| formula | space group | system | functional | result |
|---|---|---|---|---|
| ordered NbW0.5Mo0.5S4 | Pmm2 | tantalum replacing niobium (site 2 of 2), 1/4 substitution | rev-vdW-DF2 | substitution energy 0.03 eV |
| InGaS3 | R32 | (10-10) surface, 5.5 Å film | DFT (PBEsol) | mean distance to the nearest neighbour 2.297 Å; distance between the film's outermost nuclei 6.542 Å; shortest distance between two atoms 2.144 Å |
| BiSbSTe2 | R3m | - | PET-MAD-S 1.6+D3(BJ) (machine-learned potential) | bulk modulus 33 GPa |
| TaNbN (100) | P4/nmm | 7.9 Å slab | PET-OMat-S (machine-learned potential) | surface energy 2.09 J/m² |